Calculated properties

Hf2Pt9Ga in No. 123 | r2SCAN | rigidity modulus: 95.3 GPa | tensile modulus: 253 GPa | Poisson's coefficient ν: 0.33 | mass density: 19.2 g/cm^3 | bulk modulus (K): 244 GPa | universal elastic anisotropy index: 0.36
NOF in No. 19 | r²SCAN+rVV10 shifted to the HSE06 gap | RI at 589 nm (along a): 1.67 | b-axis refractive index at 589 nm: 1.76 | c-axis refractive index at 589 nm: 1.47